compound, system, functional, remark, result
neutral Br atom interacting with a neutral Rb atom in vacuum, "lowest-lying state found, measured from the free-atom dissociation limit", scalar-relativistic Hartree-Fock, not checked against measurements, interatomic potential energy U(r) at r = 0.7 Å 655.8 eV; interatomic potential energy U(r) at r = 0.8 Å 406.9 eV; interatomic potential energy U(r) at r = 0.9 Å 267.7 eV; interatomic potential energy U(r) at r = 1 Å 182.0 eV; interatomic potential energy U(r) at r = 1.1 Å 125.0 eV; interatomic potential energy U(r) at r = 1.2 Å 86.71 eV
neutral Na atom interacting with a neutral Zn atom in vacuum, "lowest-lying state found, measured from the free-atom dissociation limit", scalar-relativistic r2SCAN, not checked against measurements, interatomic potential energy U(r) at r = 0.15 Å 11039.1 eV; interatomic potential energy U(r) at r = 0.2 Å 6323.5 eV; interatomic potential energy U(r) at r = 0.25 Å 4040.6 eV; interatomic potential energy U(r) at r = 0.3 Å 2655.1 eV; interatomic potential energy U(r) at r = 0.35 Å 1789.0 eV; interatomic potential energy U(r) at r = 0.4 Å 1245.4 eV